When monoclinic Al2Se3 (space group Cm, monoclinic) is calculated with DFT-r2SCAN, the theoretical band gap is 2.01 eV. Measurements on Al2Se3 (wurtzite, P63mc) find a band gap of 3.1 eV (298 K).

We ran HISS on a (100)-oriented film of BaGa3Al (about 11 Å thick, with magnesium in place of the outermost aluminum) (remark: doubtful) and found that its density of states within about 0.2 eV of the Fermi level is 0.401 states/eV per atom.

When cubic LaYZnAl (space group F-43m, cubic) is calculated with DFT-r2SCAN, the density of states within about 0.4 eV of the Fermi level is 0.684 states/eV per atom.

We ran BEEF-vdW on a Pb(Sn) center in tetragonal Pd9Sn2Bi (space group P4/mmm, tetragonal) (1 out of 4) and found that its substitution energy is 0.81 eV.